DFT results

Calculations on tetragonal Hf₀.₅Zr₀.₅O₂ (P42/nmc) doped with nitrogen on 3.12% of the anion sites, charge-balanced by oxygen vacancies on 1.56% of the O sites (εxx = εyy = 0% referred to the polar phase's (111) plane, this phase's own lowest-energy orientation, one SQS realization, Hf₁₆Zr₁₆O₆₁N₂) with r2SCAN+rVV10 yield a mean Born effective charge of Hf of 5.29 e, a mean Born effective charge of Zr of 5.36 e, a mean Born effective charge of O of -2.69 e and a mean Born effective charge of N of -3.28 e.